Relaxed structures from a DFT study of Be on Ga's site at the Ga core of the 90° Shockley partial in GaSb (F-43m)

They can include metastable forms and reference structures, such as a clean host or a free molecule. Learned potentials proposed many of the starting structures, and made any amorphous part.

The defect in the dipole's cell (BeGa287Sb288), relaxed in r2SCAN:
576
Lattice="21.2393 -21.3152 0.0118 23.7565 21.3152 -0.032 0 0 17.3492" pbc="T T T"
Sb 22.123 -18.205 0.013
Ga 24.602 -17.309 0.012
Sb 24.49 -14.652 0.009
Sb 16.973 -14.634 0.011
Ga 19.483 -13.746 0.014
Ga 26.96 -13.722 0.004
Sb 11.881 -11.091 0.022
Sb 19.444 -11.083 0.01
Sb 26.921 -11.08 0.001
Ga 21.954 -10.204 0.006
Sb 29.427 -7.571 -0.004
Sb 21.985 -7.544 0.007
Ga 24.493 -6.656 0.003
Ga 31.92 -6.711 0.017
Ga 9.308 -6.61 0.017
Ga 16.984 -6.634 0.001
Sb 31.965 -4.059 0.016
Sb 17.104 -3.973 -0.004
Sb 24.61 -3.994 0.002
Sb 9.221 -3.943 0.019
Ga 4.148 -3.101 0.018
Ga 19.655 -3.1 0
Ga 27.121 -3.099 -0.006
Sb 20.005 -0.454 0.002
Ga 1.229 0.45 0.033
Sb 8.296 3.112 -0.005
Sb 22.848 3.106 -0.003
Sb 38.35 3.063 0.005
Ga 17.935 4.035 0
Ga 25.372 4.01 -0.005
Ga 40.846 4.021 -0.01
Sb 33.097 6.607 0.023
Sb 18.058 6.674 0.016
Sb 25.497 6.668 -0.002
Ga 13.162 7.511 0.024
Ga 28.019 7.549 0.002
Ga 35.627 7.528 -0.005
Ga 20.536 7.557 -0.002
Sb 13.129 10.147 -0.005
Sb 20.57 10.205 0.003
Sb 28.063 10.214 -0.001
Ga 15.605 11.032 0.03
Ga 23.055 11.105 -0.006
Ga 30.58 11.102 0.013
Sb 23.021 13.763 -0.009
Sb 30.559 13.774 -0.004
Ga 18.051 14.566 -0.014
Ga 25.513 14.656 -0.011
Sb 25.407 17.315 -0.018
Ga 20.4 18.18 -0.016
Sb 3.772 -0.445 0.097
Ga 8.604 0.437 0.082
Sb 15.441 3.306 0.135
Ga 33.072 3.912 0.069
Sb 15.581 13.671 0.068
Ga 34.464 -3.266 0.188
Ga 14.951 0.718 0.337
Sb 34.984 -0.685 0.695
Ga 12.663 0.716 1.344
Sb 37.623 -0.66 1.918
Sb 13.232 -3.846 2.008
Sb 12.062 3.249 2.018
Sb 30.631 -11.111 2.146
Ga 13.175 -6.536 2.097
Ga 15.86 -3.023 2.143
Sb 31.103 -0.501 2.121
Sb 23.726 -0.442 2.149
Ga 26.276 0.461 2.092
Ga 42.511 0.472 2.139
Ga 7.042 4.052 2.122
Be 14.316 4.145 2.134
Ga 9.433 7.573 2.101
Ga 24.118 18.192 2.148
Sb 18.389 -18.191 2.179
Ga 20.88 -17.291 2.182
Sb 20.752 -14.639 2.178
Sb 28.196 -14.625 2.153
Ga 15.656 -13.79 2.18
Ga 23.246 -13.755 2.174
Sb 15.651 -11.101 2.172
Sb 23.201 -11.1 2.171
Ga 33.133 -10.301 2.161
Ga 10.622 -10.156 2.194
Ga 18.175 -10.202 2.181
Ga 25.692 -10.206 2.172
Sb 33.114 -7.673 2.165
Sb 25.715 -7.553 2.17
Sb 10.637 -7.457 2.181
Sb 18.212 -7.528 2.186
Ga 20.741 -6.654 2.177
Ga 28.21 -6.677 2.162
Sb 5.456 -3.966 2.195
Sb 20.865 -3.991 2.183
Sb 28.302 -4.02 2.163
Ga 38.002 -3.276 2.168
Ga 30.797 -3.161 2.187
Ga 23.392 -3.092 2.167
Ga 7.966 -3.02 2.23
Sb 16.397 -0.408 2.244
Ga 5.085 0.458 2.249
Ga 18.892 0.459 2.198
Sb 4.601 3.102 2.17
Sb 19.133 3.113 2.167
Sb 26.633 3.108 2.151
Ga 36.933 3.862 2.167
Ga 21.63 3.997 2.167
Ga 29.203 3.968 2.16
Sb 14.349 6.566 2.171
Sb 29.294 6.644 2.162
Sb 36.884 6.572 2.157
Sb 21.758 6.654 2.166
Ga 16.787 7.522 2.173
Ga 31.838 7.508 2.205
Ga 24.254 7.559 2.166
Sb 16.841 10.161 2.189
Sb 24.301 10.22 2.166
Sb 31.868 10.205 2.179
Ga 19.315 11.067 2.171
Ga 26.806 11.115 2.165
Sb 19.284 13.719 2.17
Sb 26.786 13.78 2.161
Ga 21.757 14.628 2.161
Ga 29.295 14.684 2.168
Sb 21.648 17.284 2.151
Sb 23.773 20.852 2.158
Ga 35.587 -6.823 2.276
Sb 34.287 3.01 2.291
Sb 35.559 -4.191 2.376
Sb 7.674 -0.358 2.415
Ga 33.548 0.443 2.612
Sb 12.676 -0.355 3.866
Sb 15.362 3.173 4.147
Ga 12.08 -2.949 4.226
Sb 41.225 -0.465 4.245
Ga 29.871 0.446 4.241
Ga 38.651 0.452 4.201
Ga 10.72 4.08 4.165
Sb 24.483 -14.655 4.343
Sb 16.969 -14.648 4.343
Ga 19.482 -13.758 4.344
Ga 26.965 -13.772 4.335
Sb 19.446 -11.096 4.342
Sb 26.908 -11.125 4.336
Ga 29.393 -10.261 4.319
Ga 14.393 -10.152 4.331
Ga 21.956 -10.214 4.34
Sb 21.989 -7.555 4.339
Sb 29.382 -7.627 4.33
Sb 14.412 -7.457 4.303
Ga 31.883 -6.858 4.333
Ga 24.492 -6.657 4.336
Sb 31.881 -4.239 4.331
Sb 24.609 -4 4.331
Ga 19.621 -3.078 4.347
Ga 27.113 -3.109 4.328
Sb 27.383 -0.453 4.301
Ga 1.248 0.46 4.328
Sb 22.862 3.106 4.33
Sb 38.319 3.097 4.32
Sb 8.233 3.225 4.311
Ga 17.867 3.968 4.322
Ga 25.388 4.006 4.322
Ga 40.843 4.007 4.308
Sb 18.026 6.627 4.33
Sb 10.669 6.716 4.254
Sb 25.512 6.671 4.327
Ga 20.51 7.524 4.331
Ga 35.627 7.512 4.336
Ga 13.159 7.559 4.285
Ga 28.035 7.562 4.326
Sb 13.123 10.188 4.333
Sb 20.555 10.178 4.333
Sb 28.087 10.236 4.328
Ga 23.04 11.089 4.334
Ga 30.609 11.147 4.338
Sb 23.009 13.747 4.33
Sb 30.621 13.836 4.329
Ga 18.051 14.588 4.346
Ga 25.5 14.641 4.326
Sb 25.385 17.298 4.319
Ga 20.407 18.197 4.314
Sb 22.13 -18.202 4.35
Ga 24.609 -17.305 4.35
Sb 11.882 -11.102 4.355
Ga 16.958 -6.598 4.352
Ga 9.389 -6.492 4.358
Sb 39.215 -4.077 4.362
Sb 17.047 -3.926 4.36
Sb 9.416 -3.782 4.359
Ga 4.116 -3.116 4.351
Sb 3.757 -0.457 4.352
Sb 19.984 -0.432 4.416
Ga 15.152 0.511 4.381
Ga 22.534 0.456 4.356
Sb 30.433 3.063 4.356
Sb 33.091 6.596 4.406
Ga 15.616 11.019 4.362
Sb 15.601 13.648 4.406
Ga 34.29 -3.293 4.542
Ga 33.054 3.899 4.466
Ga 8.793 0.656 4.685
Sb 33.801 -0.699 5.066
Ga 11.078 0.657 5.693
Sb 31.15 -0.673 6.261
Sb 37.664 -0.506 6.433
Ga 42.491 0.457 6.419
Sb 11.827 3.147 6.359
Ga 14.328 3.987 6.412
Ga 9.438 7.563 6.432
Sb 18.361 -18.203 6.514
Ga 20.86 -17.306 6.517
Sb 20.739 -14.649 6.518
Sb 28.193 -14.617 6.519
Ga 23.237 -13.768 6.515
Ga 15.704 -13.738 6.511
Sb 15.674 -11.067 6.495
Sb 23.19 -11.111 6.512
Sb 30.634 -11.113 6.485
Ga 33.126 -10.274 6.511
Ga 10.623 -10.163 6.524
Ga 18.196 -10.191 6.509
Ga 25.682 -10.223 6.502
Sb 25.697 -7.572 6.506
Sb 33.111 -7.643 6.527
Sb 10.636 -7.466 6.523
Sb 18.23 -7.528 6.502
Ga 20.755 -6.654 6.505
Ga 28.192 -6.715 6.5
Ga 13.17 -6.543 6.492
Sb 28.253 -4.071 6.503
Sb 5.43 -3.999 6.51
Sb 20.879 -3.996 6.5
Sb 13.218 -3.85 6.478
Ga 30.743 -3.275 6.479
Ga 37.96 -3.173 6.509
Ga 23.405 -3.099 6.502
Ga 7.928 -3.047 6.506
Ga 15.81 -2.986 6.546
Sb 23.75 -0.451 6.513
Ga 26.258 0.478 6.492
Sb 4.608 3.117 6.506
Sb 19.105 3.097 6.49
Sb 26.614 3.122 6.502
Ga 21.618 3.985 6.49
Ga 29.165 4.005 6.496
Ga 37.039 3.991 6.527
Ga 7.064 4.063 6.506
Sb 14.322 6.642 6.474
Sb 21.751 6.646 6.498
Sb 29.279 6.67 6.505
Sb 36.95 6.66 6.503
Ga 16.81 7.509 6.5
Ga 24.253 7.543 6.496
Ga 31.815 7.547 6.541
Sb 16.839 10.155 6.53
Sb 24.298 10.205 6.498
Sb 31.859 10.229 6.516
Ga 19.32 11.05 6.502
Ga 26.803 11.096 6.497
Sb 19.296 13.698 6.5
Sb 26.775 13.759 6.493
Ga 21.76 14.639 6.496
Ga 29.281 14.655 6.491
Sb 21.654 17.3 6.488
Ga 24.126 18.206 6.488
Sb 23.799 20.869 6.464
Ga 35.595 -6.811 6.579
Sb 35.566 -4.179 6.648
Sb 7.339 -0.432 6.615
Ga 4.859 0.455 6.556
Ga 18.669 0.457 6.577
Sb 34.519 3.062 6.636
Sb 16.064 -0.325 6.717
Ga 35.237 0.488 6.945
Sb 11.071 -0.406 8.205
Ga 30.136 0.448 8.544
Ga 10.7 4.082 8.55
Sb 14.445 -7.508 8.639
Ga 11.719 -2.998 8.553
Sb 27.55 -0.457 8.594
Sb 41.385 -0.467 8.626
Ga 38.902 0.436 8.553
Sb 30.47 3.091 8.636
Sb 10.649 6.709 8.608
Ga 13.139 7.543 8.642
Sb 22.125 -18.205 8.686
Ga 24.606 -17.309 8.683
Sb 24.49 -14.652 8.683
Sb 16.973 -14.634 8.686
Ga 19.484 -13.746 8.688
Ga 26.96 -13.723 8.675
Sb 11.881 -11.091 8.696
Sb 19.444 -11.083 8.685
Sb 26.922 -11.08 8.674
Ga 14.405 -10.186 8.669
Ga 21.955 -10.204 8.681
Ga 29.416 -10.217 8.653
Sb 29.428 -7.57 8.67
Sb 21.985 -7.544 8.681
Ga 24.493 -6.656 8.677
Ga 31.921 -6.713 8.688
Ga 9.306 -6.615 8.692
Ga 16.983 -6.634 8.673
Sb 31.966 -4.06 8.689
Sb 39.206 -4.105 8.654
Sb 17.102 -3.972 8.663
Sb 24.611 -3.995 8.677
Sb 9.217 -3.95 8.693
Ga 4.149 -3.101 8.693
Ga 19.655 -3.103 8.673
Ga 27.121 -3.099 8.669
Sb 20.007 -0.456 8.67
Ga 1.23 0.451 8.708
Ga 22.52 0.459 8.655
Sb 8.274 3.11 8.656
Sb 22.845 3.106 8.665
Sb 38.35 3.064 8.68
Sb 15.511 3.237 8.657
Ga 33.071 3.911 8.744
Ga 17.991 4.049 8.67
Ga 25.37 4.01 8.668
Ga 40.847 4.021 8.665
Sb 33.096 6.606 8.698
Sb 18.062 6.684 8.675
Sb 25.496 6.668 8.672
Ga 28.018 7.548 8.676
Ga 35.627 7.528 8.669
Ga 20.545 7.559 8.67
Sb 13.124 10.172 8.657
Sb 20.572 10.208 8.676
Sb 28.062 10.213 8.673
Ga 15.609 11.036 8.697
Ga 23.057 11.106 8.667
Ga 30.579 11.1 8.687
Sb 15.582 13.674 8.741
Sb 23.022 13.763 8.665
Sb 30.556 13.771 8.671
Ga 18.052 14.568 8.659
Ga 25.514 14.657 8.663
Sb 25.408 17.316 8.656
Ga 20.401 18.181 8.658
Sb 3.772 -0.445 8.772
Ga 8.601 0.434 8.755
Ga 34.465 -3.266 8.862
Ga 14.955 0.677 9.003
Sb 34.984 -0.685 9.37
Ga 12.666 0.663 10.013
Sb 37.623 -0.659 10.593
Sb 13.231 -3.853 10.68
Sb 11.88 3.152 10.697
Sb 28.191 -14.623 10.828
Ga 23.248 -13.756 10.848
Sb 15.651 -11.1 10.847
Sb 23.202 -11.1 10.846
Sb 30.628 -11.105 10.82
Ga 33.13 -10.296 10.835
Ga 25.694 -10.206 10.847
Sb 33.114 -7.669 10.84
Sb 25.716 -7.554 10.845
Ga 28.211 -6.678 10.836
Ga 13.175 -6.542 10.771
Sb 28.303 -4.02 10.837
Ga 38.002 -3.275 10.843
Ga 23.392 -3.092 10.841
Ga 15.86 -3.037 10.816
Sb 31.104 -0.503 10.795
Sb 23.726 -0.442 10.822
Ga 26.276 0.46 10.765
Ga 42.512 0.473 10.814
Sb 4.6 3.102 10.845
Sb 19.145 3.104 10.844
Sb 26.63 3.108 10.825
Ga 36.933 3.862 10.842
Ga 21.64 3.999 10.841
Ga 29.201 3.968 10.834
Ga 7.04 4.054 10.795
Ga 14.295 4.14 10.808
Sb 29.293 6.643 10.837
Sb 36.884 6.572 10.831
Sb 21.759 6.656 10.841
Sb 14.35 6.751 10.845
Ga 9.424 7.582 10.774
Ga 16.847 7.551 10.849
Ga 24.257 7.56 10.841
Sb 24.302 10.221 10.84
Ga 19.328 11.081 10.846
Ga 26.807 11.116 10.84
Sb 19.288 13.729 10.844
Sb 26.787 13.78 10.836
Ga 21.762 14.633 10.836
Ga 29.295 14.684 10.843
Sb 21.651 17.288 10.825
Ga 24.12 18.194 10.823
Sb 23.775 20.854 10.833
Sb 18.391 -18.19 10.854
Ga 20.884 -17.291 10.857
Sb 20.753 -14.638 10.852
Ga 15.656 -13.79 10.855
Ga 10.622 -10.158 10.869
Ga 18.175 -10.2 10.855
Sb 10.636 -7.46 10.856
Sb 18.211 -7.526 10.86
Ga 20.741 -6.655 10.852
Sb 5.456 -3.965 10.87
Sb 20.865 -3.991 10.857
Ga 30.799 -3.164 10.862
Ga 7.966 -3.019 10.905
Sb 16.41 -0.423 10.916
Ga 18.903 0.449 10.873
Ga 5.084 0.458 10.924
Ga 31.838 7.507 10.88
Sb 16.852 10.185 10.864
Sb 31.867 10.204 10.854
Ga 35.588 -6.823 10.95
Sb 34.287 3.009 10.966
Sb 35.559 -4.19 11.05
Sb 7.674 -0.357 11.091
Ga 33.548 0.442 11.286
Sb 12.674 -0.372 12.55
Ga 12.082 -2.966 12.903
Sb 41.226 -0.464 12.919
Ga 29.871 0.445 12.915
Ga 38.651 0.452 12.875
Ga 10.684 4.101 12.903
Sb 10.658 6.731 12.93
Sb 22.133 -18.201 13.026
Ga 24.614 -17.304 13.029
Sb 24.483 -14.655 13.019
Sb 16.97 -14.647 13.018
Ga 19.482 -13.757 13.018
Ga 26.964 -13.771 13.013
Sb 11.882 -11.102 13.03
Sb 19.446 -11.095 13.017
Sb 26.909 -11.124 13.011
Ga 29.393 -10.259 12.997
Ga 14.393 -10.152 13.006
Ga 21.956 -10.214 13.014
Sb 21.989 -7.554 13.013
Sb 29.382 -7.626 13.005
Sb 14.411 -7.458 12.979
Ga 31.885 -6.861 13.013
Ga 24.492 -6.657 13.01
Ga 16.958 -6.598 13.028
Ga 9.389 -6.494 13.033
Sb 31.882 -4.242 13.007
Sb 39.215 -4.075 13.037
Sb 24.609 -4 13.005
Sb 17.046 -3.925 13.039
Sb 9.415 -3.784 13.035
Ga 4.116 -3.115 13.027
Ga 19.622 -3.08 13.022
Ga 27.113 -3.109 13.002
Sb 3.758 -0.456 13.028
Sb 27.382 -0.454 12.976
Ga 1.249 0.461 13.003
Ga 22.537 0.456 13.031
Sb 15.433 3.107 12.969
Sb 22.86 3.107 13.01
Sb 30.432 3.063 13.03
Sb 38.319 3.097 12.994
Sb 8.211 3.226 12.999
Ga 17.921 3.98 13.008
Ga 25.387 4.006 12.998
Ga 40.844 4.008 12.982
Sb 18.031 6.635 13.02
Sb 25.512 6.671 13.003
Ga 20.519 7.527 13.009
Ga 35.627 7.512 13.011
Ga 13.137 7.587 13.02
Ga 28.035 7.562 13.001
Sb 13.118 10.211 13.018
Sb 20.558 10.181 13.009
Sb 28.087 10.236 13.003
Ga 15.619 11.022 13.044
Ga 23.043 11.09 13.009
Ga 30.609 11.147 13.012
Sb 23.01 13.748 13.005
Sb 30.621 13.836 13.004
Ga 18.052 14.59 13.023
Ga 25.501 14.642 13.001
Sb 25.386 17.299 12.994
Ga 20.407 18.198 12.989
Sb 19.989 -0.435 13.095
Ga 15.161 0.438 13.069
Ga 33.054 3.899 13.14
Sb 33.09 6.596 13.081
Sb 15.602 13.651 13.082
Ga 34.29 -3.294 13.217
Ga 8.795 0.659 13.361
Sb 33.801 -0.699 13.741
Ga 11.078 0.659 14.373
Sb 31.149 -0.673 14.936
Sb 37.664 -0.507 15.108
Ga 42.491 0.457 15.094
Sb 11.833 3.144 15.053
Ga 9.437 7.566 15.124
Sb 23.799 20.869 15.138
Sb 18.361 -18.203 15.188
Ga 20.86 -17.305 15.192
Sb 20.739 -14.649 15.192
Sb 28.192 -14.616 15.198
Ga 23.237 -13.768 15.19
Ga 15.703 -13.738 15.186
Sb 15.674 -11.067 15.17
Sb 23.19 -11.111 15.187
Sb 30.633 -11.111 15.164
Ga 33.127 -10.275 15.209
Ga 10.623 -10.162 15.199
Ga 18.196 -10.19 15.183
Ga 25.682 -10.222 15.178
Sb 25.697 -7.572 15.181
Sb 33.111 -7.644 15.209
Sb 10.636 -7.465 15.198
Sb 18.23 -7.527 15.178
Ga 20.755 -6.653 15.18
Ga 28.192 -6.715 15.177
Ga 13.171 -6.542 15.169
Sb 28.253 -4.07 15.178
Sb 5.431 -3.998 15.185
Sb 20.878 -3.996 15.176
Sb 13.221 -3.85 15.159
Ga 30.742 -3.275 15.154
Ga 37.96 -3.174 15.185
Ga 23.405 -3.098 15.177
Ga 7.929 -3.044 15.183
Ga 15.814 -2.985 15.232
Sb 23.75 -0.45 15.189
Ga 4.861 0.456 15.232
Ga 26.257 0.478 15.167
Sb 4.609 3.117 15.188
Sb 19.108 3.096 15.191
Sb 26.614 3.122 15.177
Ga 14.335 3.982 15.193
Ga 21.619 3.985 15.175
Ga 29.165 4.005 15.17
Ga 37.039 3.991 15.201
Ga 7.065 4.064 15.205
Sb 14.324 6.639 15.171
Sb 21.752 6.647 15.179
Sb 29.279 6.67 15.18
Sb 36.95 6.66 15.177
Ga 16.81 7.509 15.196
Ga 24.254 7.544 15.172
Ga 31.815 7.547 15.216
Sb 16.839 10.155 15.21
Sb 24.298 10.206 15.175
Sb 31.86 10.229 15.19
Ga 19.32 11.05 15.179
Ga 26.803 11.096 15.172
Sb 19.296 13.698 15.175
Sb 26.775 13.76 15.168
Ga 21.76 14.64 15.171
Ga 29.281 14.656 15.167
Sb 21.654 17.3 15.163
Ga 24.126 18.206 15.162
Ga 35.595 -6.812 15.256
Sb 35.565 -4.179 15.324
Sb 7.341 -0.429 15.291
Ga 18.674 0.456 15.253
Sb 34.519 3.062 15.31
Sb 16.072 -0.326 15.42
Ga 35.237 0.488 15.62
Sb 11.08 -0.39 16.89
Ga 11.723 -2.984 17.233
Ga 30.135 0.449 17.218
Ga 38.901 0.435 17.228
Ga 14.405 -10.185 17.344
Ga 29.416 -10.218 17.333
Sb 14.445 -7.506 17.316
Sb 39.205 -4.107 17.329
Sb 27.55 -0.457 17.269
Sb 41.384 -0.468 17.3
Ga 22.518 0.459 17.332
Sb 30.471 3.092 17.31
Ga 10.733 4.069 17.273
Sb 10.659 6.703 17.284
